Q: What does PET-OMat-S (machine-learned potential) give for the tantalum molybdenum nitride TaMo$_2$N$_3$ (No. 164) (-0.75% (10$\bar{1}$0) biaxial strain)?
A: The cell volume per atom is 10 A^3/atom.

Q: What does optB88-vdW give for the tantalum molybdenum silicide Ta$_2$MoSi$_6$ (No. 21)?
A: The DOS near E$_F$ (about ±0.2 eV) is 0.308 states/eV per atom.

Task: estimate the PET-OMat-S (machine-learned potential) result for the titanium molybdenum nitride TiMoN$_2$ (No. 194) (-3% (0001) biaxial strain).
Answer: energy relative to the unstrained structure 37.29 meV per atom and mean in-plane stress (negative in compression) -21.89 GPa

Q: What does PBE give for the hafnium vanadium nitride HfVN$_2$ (No. 187) (fixed HfTaN$_2$ cell)?
A: The DOS near E$_F$ (about ±0.2 eV) is 0.478 states/eV per atom and the mean carrier speed at the Fermi energy is 2.904 10⁵ m/s.

Task: estimate the PBEsol result for Sn9Si3O16 (C222) (+1.5% biaxial strain in the (001) plane).
Answer: calculated energy band gap 1.3 eV

Task: estimate the PBE result for intermetallic La$_3$Fe$_2$Ga$_7$ (No. 65).
Answer: a-axis lattice constant 4.371 Å, b 26.47 Å and lattice constant c 4.401 Å

Q: What does CHGNet 0.3.0 (machine-learned potential) give for intermetallic Be$_4$CuAl (No. 216) (-1.5% (110) biaxial strain)?
A: The cell volume per atom is 10 A^3/atom.

Q: What does r²SCAN give for PZT 50/50 (Pb$_2$ZrTiO$_6$) (No. 160) (-1% (0001) biaxial strain)?
A: The out-of-plane strain ε$_⊥$ for the (0001) orientation is 0.727 %.